Calculated properties

| Formula | System | Functional | Remark | Peak cross-section of the O K-edge absorption (1st of 3 peaks) [Mb] | Peak cross-section of the O K-edge absorption (2nd of 3 peaks) [Mb] | Peak cross-section of the O K-edge absorption (3rd of 3 peaks) [Mb] |
|---|---|---|---|---|---|---|
| low-density a-InGaZnO$_{4}$ model with ρ = 5.53 g·cm⁻³ | O atom (neighbours Zn at 1.82 Å (which has 3 O), Zn at 1.90 Å (4 O), In at 2.14 Å (5 O)), defect-free, quenched sample 2, 1 eV broadening, energy scale calibrated to ZnO's measured peak | r2SCAN with half a core hole | not checked against measurements; a learned potential made the glass | 1.31 | 0.87 | 0.68 |